Calculated properties

* YCo3AlSi (P63/mmc): PBE V/N 14.1 Å³ per atom